Computed values

formula & space group & system & method & remark & result \\
\hline
Ag9In2Sb & P2/m & - & MACE-MPA-0 (machine-learned potential) & - & mean atomic volume 19.4 Å3/atom \\
Li2TaNbO6 & R-3 & (0001) biaxial strain, ε = +3% & DFT-PBEsol & doubtful & hole effective mass (harmonic mean over directions) 1.868 m_e \\
PtAu & Pm-3m & - & PBE+rVV10L & - & D(E) averaged from about 0.2 eV below to about 0.2 eV above E_F 0.745 states/eV per atom; ⟨v_F⟩ 4.332 10⁵ m/s \\
GaBP2 & R3m & +1% uniaxial strain along [0001], other dimensions held & DFT-PBEsol & - & calculated band gap 0.26 eV \\
Nb5O12 & C2 & (100) biaxial strain, ε = +1.6% & optB88-vdW & - & calculated band gap 0.00 eV \\
Hf2WTiO8 & Cmm2 & -3.6% uniaxial strain along [001] & DFT (LDA) & - & D(E) averaged from about 0.4 eV below to about 0.4 eV above E_F 0.484 states/eV per atom; maximum site-projected spin moment 0.002 μB \\
Fe3AlH & Pm-3m & opposite spins on successive (111) layers & DFT-PBE & - & calculated band gap 0.00 eV \\
Si3C2Ge & Cm & +1.5% (001) biaxial strain, out-of-plane dimension fixed & DFT-PBEsol & - & D(E) averaged from about 0.4 eV below to about 0.4 eV above E_F 0.148 states/eV per atom; energy difference ΔE with respect to the unstrained lattice 5.044 meV per atom; mean in-plane normal stress in the tension-positive convention 4.478 GPa \\
anosovite-type tritantalum pentanitride & - & -3% (001) biaxial strain, out-of-plane dimension fixed & DFT-PBEsol & - & electron effective mass 0.34 m_e \\
BaMnSb2 & I4/mmm & uniaxial strain ∥ [001]: +1.5%, transverse dimensions constant & DFT-PBEsol & - & calculated band gap 0.00 eV \\
HfTi3N4 & P4/mmm & (001) biaxial strain, ε = -1% & DFT-PBE & - & D(E) averaged from about 0.2 eV below to about 0.2 eV above E_F 0.420 states/eV per atom; energy difference ΔE with respect to the unstrained lattice 4.478 meV per atom; mean in-plane normal stress in the tension-positive convention -6.694 GPa \\
Hf4C3N & Cmmm & - & PET-OMAD-S (machine-learned potential) & - & formation energy from the elements -1.31 eV per atom \\